MgAgSb (F-43m) by DFT (r2SCAN) => total magnetic moment per atom 0.00 μB/atom
LaGa3O6 (C2/c), wavelength: 213, thickness: 1200, diameter: 40, bias: 3, gap: HSE06, bands: semilocal by AMSET (on r2SCAN's bands) => μ$_n$ (photodiode) 90.9 cm² V⁻¹ s⁻¹, hole mobility in the photodiode 2.4 cm² V⁻¹ s⁻¹
HgMgO$_2$ (R$\bar{3}$m, rhombohedral) by hybrid DFT (HSE06) => V/N 13.4 Å³ per atom
huntite-type NdAl3(BO3)4 by hybrid DFT (HSE06) (remark: 4f levels left out) => theoretical min. direct gap 7.23 eV
RhLa$_3$O$_7$ (Cmcm, orthorhombic) by an independent-particle absorption spectrum (r2SCAN, shifted to HSE06's gap) => static birefringence Δn (IPA) 0.127, polarization-dependent absorption edge shift 0.03 eV, n(0) (IPA) 2.67, high-frequency dielectric constant ε$_∞$ in the independent-particle approximation 7.15, maximum theoretical power conversion efficiency (PCE) of a solar absorber layer 50 nm thick 14.6 %, theoretical energy of the absorption threshold above the fundamental gap 0.26 eV
Ru2ZrSn (Fm-3m), temperature: 300 by r2SCAN+rVV10 => τ$_{4ph}$⁻¹/τ$_{tot}$⁻¹ for heat-carrying modes (r2SCAN-BTE, T = 300 K) 8.2 %, phonon mean free path at 50% cumulative lattice thermal conductivity at 300 K (BTE, r2SCAN) 38.1 nm, isotope effect P = κ$_{pure}$/κ$_{nat}$ − 1 on the lattice thermal conductivity at 300 K in vdW-corrected r2SCAN 39.2 %
VNa$_2$O$_3$ (Cmc2$_1$, orthorhombic) by r2SCAN+U => theoretical energy gap 1.39 eV
Cs2ZnPb (P63/mmc) by hybrid DFT (HSE06) => total magnetic moment per atom 0.00 μB/atom
GeSiAs$_2$ (Cm, monoclinic) by r2SCAN, of the electrons alone, at long wavelengths => refraction index 2.309, optical birefringence 0.526
TaSn$_2$Pb$_4$AsO$_{13}$ (C2, monoclinic), temperature: 300 by DFT (r2SCAN) => lattice thermal conductivity along the c axis at 300 K (BTE, r2SCAN) 1.01 W/mK
BiGa$_2$Sb$_2$ (Cmc2$_1$, orthorhombic) by BEEF-vdW => formation energy -0.10 eV/atom
LaSr$_3$Ge$_4$O$_{12}$ (Im$\bar{3}$m, cubic) by DFT (r2SCAN) => V/N 11.5 Å³ per atom